Relaxed structures from a DFT study of N on C's site next to N on C's site in C (Fd-3m)

They can include metastable forms, forms that only their symmetry keeps from distorting, and reference structures, such as a clean host or a free molecule. Many lattices were held, and may come from another functional. Learned potentials proposed many of the starting structures, and made any amorphous part.

A supercell with the defect (214 C and 2 N atoms, charge +1, net moment 1 μB), relaxed in HSE06:
216
Lattice="0 0 10.6793 0 -10.6793 0 10.6793 0 0" pbc="T T T"
C 4.007 -10.236 0.446
C 7.575 -10.238 0.424
C 2.218 -8.464 0.446
C 5.784 -8.453 0.44
C 9.348 -8.465 0.424
C 0.445 -6.678 0.444
C 4.003 -6.678 0.444
C 7.563 -6.673 0.44
C 2.229 -4.902 0.447
C 5.788 -4.893 0.444
C 9.346 -4.897 0.446
C 4.012 -3.119 0.447
C 7.574 -3.108 0.446
C 5.788 -1.334 0.444
C 0.469 -10.273 0.469
C 0.455 -3.131 0.455
C 9.383 -1.359 0.469
C 2.241 -1.345 0.455
C 10.231 -9.365 1.324
C 3.116 -9.349 1.336
C 6.681 -9.343 1.326
C 1.333 -7.57 1.333
C 4.894 -7.566 1.333
C 8.453 -7.571 1.326
C 3.116 -5.789 1.336
C 6.676 -5.784 1.333
C 10.235 -5.788 1.334
C 1.342 -4.016 1.342
C 4.899 -4.006 1.336
C 8.459 -4.006 1.336
C 3.126 -2.232 1.342
C 6.68 -2.223 1.333
C 4.899 -0.446 1.334
C 8.475 -0.441 1.324
C 10.249 -2.25 1.36
C 1.36 -0.46 1.36
C 2.236 -10.239 2.236
C 5.79 -10.235 2.219
C 9.348 -10.238 2.224
C 0.447 -8.464 2.218
C 4.005 -8.456 2.223
C 7.566 -8.456 2.219
C 2.225 -6.679 2.225
C 5.785 -6.675 2.222
C 9.346 -6.68 2.219
C 0.448 -4.902 2.228
C 4.007 -4.897 2.225
C 7.566 -4.895 2.223
C 2.231 -3.121 2.23
C 5.789 -3.115 2.225
C 9.349 -3.126 2.236
C 0.455 -1.345 2.241
C 4.012 -1.337 2.228
C 7.574 -1.337 2.218
C 1.336 -9.349 3.115
C 4.896 -9.345 3.111
C 8.455 -9.345 3.111
C 3.115 -7.567 3.115
C 6.674 -7.564 3.11
C 10.233 -7.57 3.109
C 1.336 -5.789 3.116
C 4.896 -5.785 3.114
C 8.455 -5.786 3.111
C 3.118 -4.008 3.118
C 6.677 -4.005 3.115
C 10.238 -4.011 3.121
C 1.342 -2.232 3.126
C 4.899 -2.226 3.116
C 8.459 -2.226 3.115
C 3.121 -0.448 3.121
C 6.68 -0.444 3.109
C 10.238 -0.449 3.119
C 0.446 -10.236 4.006
C 4.006 -10.235 4.006
C 7.565 -10.234 4
C 2.224 -8.456 4.005
C 5.783 -8.453 4
C 9.344 -8.455 4
C 0.445 -6.678 4.003
C 4.004 -6.675 4.003
C 7.564 -6.673 4
C 2.226 -4.897 4.007
C 5.785 -4.894 4.003
C 9.346 -4.896 4.006
C 0.448 -3.119 4.011
C 4.007 -3.116 4.007
C 7.566 -3.114 4.005
C 2.229 -1.337 4.011
C 5.788 -1.335 4.003
C 9.346 -1.336 4.006
C 3.111 -9.345 4.896
C 6.671 -9.342 4.888
C 10.233 -9.343 4.892
C 1.334 -7.566 4.894
C 4.892 -7.564 4.892
C 8.452 -7.56 4.888
C 3.114 -5.785 4.895
C 6.674 -5.782 4.892
C 10.233 -5.783 4.893
C 1.336 -4.006 4.899
C 4.896 -4.004 4.895
C 8.455 -4.001 4.896
C 3.116 -2.226 4.899
C 6.676 -2.224 4.894
C 10.235 -2.224 4.899
C 1.335 -0.446 4.899
C 4.893 -0.444 4.893
C 8.454 -0.444 4.892
C 2.219 -10.235 5.79
C 5.778 -10.231 5.777
C 9.341 -10.231 5.78
C 0.441 -8.453 5.783
C 4 -8.453 5.783
C 7.558 -8.448 5.773
C 2.223 -6.675 5.784
C 5.781 -6.671 5.781
C 9.341 -6.668 5.777
C 0.445 -4.893 5.788
C 4.004 -4.894 5.785
C 7.564 -4.89 5.783
C 2.225 -3.115 5.789
C 5.785 -3.113 5.784
C 9.346 -3.109 5.79
C 0.445 -1.334 5.788
C 4.003 -1.335 5.788
C 7.563 -1.331 5.783
C 1.326 -9.343 6.681
C 4.888 -9.342 6.67
C 8.444 -9.334 6.658
C 3.11 -7.564 6.674
C 6.669 -7.559 6.669
C 10.23 -7.553 6.663
C 1.334 -5.784 6.676
C 4.892 -5.782 6.673
C 8.452 -5.778 6.67
C 3.115 -4.005 6.676
C 6.674 -4 6.674
C 10.233 -3.999 6.68
C 1.333 -2.223 6.68
C 4.894 -2.224 6.676
C 8.453 -2.216 6.681
C 3.109 -0.444 6.68
C 6.663 -0.441 6.663
C 10.231 -0.441 6.674
C 7.539 -10.22 7.539
C 9.33 -8.429 7.539
C 0.425 -10.238 7.575
C 4.001 -10.234 7.564
C 2.219 -8.456 7.566
C 5.774 -8.448 7.557
C 0.441 -6.674 7.563
C 4 -6.673 7.563
C 7.558 -6.664 7.557
C 2.224 -4.895 7.565
C 5.783 -4.89 7.563
C 9.344 -4.891 7.564
C 0.447 -3.108 7.573
C 4.005 -3.114 7.565
C 7.566 -3.109 7.566
C 2.218 -1.337 7.573
C 5.784 -1.331 7.563
C 9.348 -1.315 7.575
C 6.658 -9.334 8.444
C 10.196 -9.32 8.43
C 8.444 -7.548 8.444
C 8.431 -0.406 8.43
C 3.111 -9.345 8.455
C 1.326 -7.571 8.453
C 4.888 -7.561 8.452
C 3.112 -5.786 8.454
C 6.671 -5.778 8.452
C 10.233 -5.782 8.453
C 1.336 -4.006 8.458
C 4.896 -4.002 8.454
C 8.455 -4.001 8.455
C 3.116 -2.226 8.458
C 6.681 -2.216 8.453
C 10.231 -2.214 8.474
C 1.324 -0.441 8.474
C 4.893 -0.444 8.453
N 9.209 -10.099 9.209
C 2.225 -10.238 9.347
C 5.78 -10.231 9.34
C 0.425 -8.465 9.348
C 4.001 -8.455 9.343
C 7.539 -8.429 9.329
C 2.219 -6.68 9.345
C 5.778 -6.668 9.341
C 9.341 -6.67 9.34
C 0.446 -4.897 9.345
C 4.006 -4.896 9.345
C 7.565 -4.891 9.343
C 2.236 -3.126 9.348
C 5.79 -3.109 9.345
C 9.348 -3.115 9.347
C 4.007 -1.336 9.345
C 7.576 -1.315 9.348
C 0.469 -1.359 9.382
C 1.324 -9.365 10.231
C 4.892 -9.343 10.233
C 8.431 -9.32 10.196
C 3.109 -7.57 10.233
C 6.663 -7.553 10.23
C 10.231 -7.564 10.231
C 1.335 -5.789 10.235
C 4.893 -5.783 10.233
C 8.454 -5.782 10.233
C 3.121 -4.011 10.237
C 6.68 -3.999 10.233
C 10.238 -4.009 10.238
C 1.36 -2.25 10.249
C 4.899 -2.224 10.235
C 8.475 -2.214 10.231
C 3.119 -0.449 10.238
C 6.674 -0.441 10.231
N 10.37 -0.58 10.369
